First-principles data

| compound | space group | system | method | DOS within ~0.4 eV of EF [states/eV per atom] |
|---|---|---|---|---|
| cubic HfTi₃N₄ | Pm-3m | neutral Ti_{Hf} center, 32 atoms/cell | LAK | 0.405 |
| orthorhombic WMo₂ReSe₈ | Pmm2 | - | r²SCAN+rVV10 | 0.216 |
| trigonal TiCoSi | P31m | neutral V_{Co} center, 27 atoms/cell | WC | 0.739 |
| HfZr | R-3m | - | DFT (r2SCAN) | 1.398 |